Calculated properties

α-quartz BeF$_{2}$ (P3$_{1}$21), Li$_{\mathrm{Be}}$ defect, 16.7% Li | DFT-PBE | a 4.863 Å | c lattice constant 5.863 Å | average distance from the dopant site to its 4 nearest neighbors 1.861 Å | relative change in volume per atom 11.72 %